Simulation summary

Compound; System; Functional; Remark; Position of the +2/0 charge transition level relative to the valence-band maximum of 4H-SiC [eV]; Position of the 0/-1 charge transition level relative to the valence-band maximum of 4H-SiC [eV]
C at an interstitial site near the interface between (1-100)-oriented 4H-SiC and its SiO₂ overlayer; at a depth of 5.7 Å in amorphous SiO₂ from interface 1, first shell of 1 O + 1 Si for defect charge +2 and 1 O + 2 Si for -2; TASK; "one site in one model; includes a wider rearrangement of the stack; the same calculation in HSE06 missed its lab check"; 0.28; 2.95